Calculated properties

crystal	space group	method	result
F5In3Pb	R32	optB86b-vdW	calculated density 6.73 g/cc
BCTi2	Cmcm	r2SCAN	calculated E_gap 0.00 eV
N3NpSr	Pm-3m	r2SCAN	magnetization M 0.00 μ_B/atom
Al3Ba4BiCd2K	P-6m2	r2SCAN	magnetization M 0.00 μ_B/atom
Mg2PdSi	F-43m	r2SCAN	calculated E_gap 0.00 eV
PdSSe	P212121	vdW-DF3-opt2	magnetization M 0.00 μ_B/atom
MgSeCl6	R-3	time-dependent LDA	main EELS peak energy (TDDFT) 22.2 eV
CsZr3Bi3Te	R-3m	r2SCAN	calculated density 7.39 g/cc; decomposition energy ΔEd (compound minus competing phases) 93 meV atom⁻¹; cohesive energy 3.96 eV/atom; density of states at the Fermi level 0.39 per eV per atom